DFT results

| Compound | System | Method | Length of the shortest Si–N bond at the defect center [angstrom] | net integrated spin magnetization [μB] |
|---|---|---|---|---|
| 2H-aluminum nitride | Si at the Al position next to a vacant Al site, charge state -2, C1 symmetry | r²SCAN | 1.679 | 0 |